Calculations on C substituting for O adjacent to Zn substituting for Al in sapphire (aluminium oxide) (charge -1, spin 1, about C1 symmetry, nucleus: Zn with 4 O at 1.95 to 2.16 Å and 1 C at 2.14 Å, part of the defect, 2.14 Å from the atom with the most spin) with DFT-HSE06 (remark: the isotropic part lacks core polarization) yield a ⁶⁷Zn principal hyperfine coupling constant (smallest in magnitude) of 24.2 MHz, an intermediate-magnitude principal value of the ⁶⁷Zn hyperfine tensor of 25.5 MHz and a ⁶⁷Zn HFC tensor eigenvalue of greatest magnitude of 39.9 MHz. Calculations on N2O on Ru(0001) with 1.9 preadsorbed MeCp ligands per nm² (slab area 1.59 × 10⁻¹⁴ cm² per cell) with rev-vdW-DF2 yield a q_Bader(ads) of -1.24 e, a change in work function due to adsorption of 0.21 eV and a highest unscaled harmonic adsorbate frequency ω_max of 968 cm^-1. Calculations on the reaction AsH2* → AsH* + H* (decomposition of an adsorbed fragment; the group's H moves to a surface Ge atom that is three or more bonds from its site, and its As atom bonds to a surface Ge atom that is two bonds from its site) at the two atoms of one dimer (Ge-AsH2 and Ge-H) on (001)-(2×1) surface of Ge, clean away from the reaction site (slab model with a 2.56 nm² lateral cell) with r2SCAN+rVV10 (remark: this method missed its lab check on barriers; a lower path may exist; other bonds change too; the saddle covers only part of the step) yield a forward activation energy of 1.92 eV. Calculations on an F atom (in C5HF6O2; bonded to C, and to Hf of the surface) of reacted hexafluoroacetylacetone (enol) (split into C5HF6O2 (on Hf and O) and H (on O)) on bare monoclinic-phase HfO2 (001) substrate (adsorbed at an areal density of 0.95/nm²) with PBEsol ΔSCF on r2SCAN+rVV10 geometries (remark: not checked against measurements; the surface is metastable, as it has a lower form; other products may be lower) yield a core-level F 1s binding-energy shift (relative to F bonded to C in gaseous Hhfac, F-C 1.35 Å) of -1.22 eV. With r2SCAN with HSE06 band edges, we obtain for Bi on Mg's site in MgZn3Se4 in P-43m (an ordered alloy, with the pure elements as reservoirs) (remark: not checked against measurements) a formation energy with the Fermi level at midgap of 3.29 eV and a thermodynamically stable charge state at EF = E_VBM + Eg/2 of 1 e. With optB88-vdW//rev-vdW-DF2, we obtain for W deposition via W(CO)6(g) + 18/5 CH3CH(CH3)OH(g) → W(s) + 24/5 CH3C(CH3)O(g) + 12/5 CO2(g) (remark: this method missed its lab check, putting depositions too far uphill) a reaction energy (electronic) of -0.47 eV, a ΔG at 200 °C with each gas at 1 bar of -2.57 eV, a ΔG at 300 °C with each gas at 1 bar of -2.96 eV and a ΔG at 400 °C with each gas at 1 bar of -3.35 eV. Calculations on an H atom (neighbours Zn at 1.67 Å (which has 3 O), Zn at 1.69 Å (3 O); nearest O at 2.79 and 2.87 Å) at an O vacancy holding one H (charge 0; as H on metal; the missing O was bonded to 1 Ga and 2 Zn; nearest metals Ga at 1.8 Å, Zn at 1.9 Å, Zn at 1.9 Å, Zn at 3.2 Å and Zn at 3.3 Å) in amorphous oxide of Ga and Zn in the atomic ratio 1:5 with HSE06 on r2SCAN geometries (remark: not checked against measurements; a learned potential made the glass; it may ionize in a larger cell; this form is never the stable one in HSE06) yield a one-third of the trace of the ¹H hyperfine tensor of 126 MHz, a ¹H HFCC (smallest-magnitude principal component) of 122 MHz, a principal hyperfine parameter Aii of ¹H (second largest in magnitude) of 123 MHz and a largest-magnitude principal value of the ¹H hyperfine tensor of 134 MHz. Calculations on an O atom (neighbours In at 2.13 Å (which has 5 O), In at 2.22 Å (5 O), In at 2.25 Å (5 O), In at 2.31 Å (6 O); 2.76 Å from the defect) at an O vacancy (charge +2; the missing O was bonded to 3 In; nearest metals In at 2.2 Å, In at 2.2 Å, In at 2.8 Å, In at 3.3 Å and In at 3.6 Å) in amorphous In-Zn oxide (In:Zn = 2:1) (1 eV broadening, energy scale calibrated to ZnO's measured peak) with r2SCAN with a full core hole (remark: not checked against measurements; a learned potential made the glass; includes a lasting rearrangement of the glass) yield an absolute height of the 1st of 3 peaks in the oxygen K-edge absorption spectrum of 1.33 Mb, a σ_peak (O K-edge, 2nd of 3 peaks) of 0.56 Mb and an oxygen K-edge X-ray absorption cross section at peak 3 of 3 of 0.51 Mb. With HSE06 on r2SCAN geometries, we obtain for an O atom (bonded to 3 Ga; to 4 Ga without the defect; 2.19 Å from the defect) at an O vacancy (charge +2; the missing O was bonded to 3 Ga; nearest metals Ga at 2.1 Å, Ga at 2.1 Å, Ga at 2.2 Å, Ga at 3.1 Å and Ga at 3.1 Å) in amorphous-phase Ga2O3 (remark: such values missed their lab check; a learned potential made the glass) a ¹⁷O quadrupolar coupling constant C_Q of 4.22 MHz. Calculations on a Ga atom (bonded to 4 O; 3.95 Å from the defect) at an O vacancy (charge 0; the missing O was bonded to 1 In and 2 Ga; nearest metals In at 1.8 Å, Ga at 1.8 Å, Ga at 3.0 Å, Ga at 3.1 Å and Ga at 3.5 Å) in amorphous oxide of In and Ga in the atomic ratio 1:5 with HSE06 on r2SCAN geometries (remark: such values missed their lab check; a learned potential made the glass) yield a nuclear quadrupole coupling constant C_Q of ⁷¹Ga of 17.5 MHz. Calculations on hydrogen-doped anatase TiO2 (I41/amd), 3.12% O-site substitution, 1.8×10²¹ cm⁻³ (non-SOC calculation, ordered array of neutral impurities, host at its undoped r2SCAN lattice constants) with HSE06 on r2SCAN geometries (remark: not checked against measurements) yield an EF − EC (rigid-band approximation, undoped host at the same electron concentration) of 0.495 eV and a g(EF) of the undoped host in the rigid-band model at equal electron concentration of 7.6e+21 per eV per cm³. Calculations on F on O's site next to a vacancy of Mg in MgO in Fm-3m (charge +2, spin 3/2, about C2v symmetry, nucleus: O with 6 Mg at 2.08 to 2.14 Å, 5.12 Å from the atom with the most spin, mean of 2 alike) with DD-PBE0 on HSE06 geometries (remark: HSE06, which gave the structure, may spread the hole too far) yield a ¹⁷O Fermi contact term of -0.81 MHz, an anisotropic part b of the ¹⁷O hyperfine interaction (A∥ = a_iso + 2b) of -1.54 MHz, a quadrupolar coupling constant χ of oxygen-17 of -0.73 MHz and a spin-up minus spin-down electron count in the atom's Voronoi cell of 0.024 electrons. With scalar-relativistic r2SCAN, we obtain for an isolated pair of neutral Lu and Re atoms (lowest electronic state found, spin-unrestricted) (remark: spin-contaminated, so the true ground state's may differ) a net number of unpaired electrons at 0.5 Å of 0.00 and a net number of unpaired electrons at 2 Å of 2. Calculations on an Hf atom dissolved interstitially in amorphous HfO2 (charge state +4, averaged over the lowest-energy site in each cell) with DFT-r2SCAN (remark: a learned potential made the glass) yield a Hf Bader charge of 2.70 e and a M_tot of 0.0 μ_B. With TASK, we obtain for V_Ga near the HfO2/GaAs(110) interface (depth 5.0 Å in GaAs from interface 2, the lower (110) GaAs face in contact with HfO2, bonded to 4 As) (remark: one site in one model; one charge is only metastable; the defect moves or rebonds away from this site; a broken-symmetry spin state; the same calculation in HSE06 missed its lab check) an ε(0/-1) − E_VBM, GaAs of -0.16 eV. Calculations on the reaction MoHCp(CO)3* → MoCp(CO)3* + H* on Mo(110) precovered with 9.1 CO per nm² (slab area 1.75 × 10⁻¹⁴ cm² per cell) with optB88-vdW//rev-vdW-DF2 (remark: the same calculation in rev-vdW-DF2 missed its lab check on clean surfaces' barriers; any barrier to entering the layer is left out) yield a transition-state energy referenced to the vapour-phase reactant of -3.94 eV.